- Pd2ZrAg (P6_3/mmc, hexagonal): r²SCAN+SOC electronic density of states near the Fermi level (within about 0.2 eV) 0.466 states/eV per atom
- Ge2SnC2 (C2/m): DFT-LDA (remark: doubtful: the k-mesh, or the interpolation on it, may be too coarse) electronic density of states near the Fermi level (within about 0.2 eV) 0.244 states/eV per atom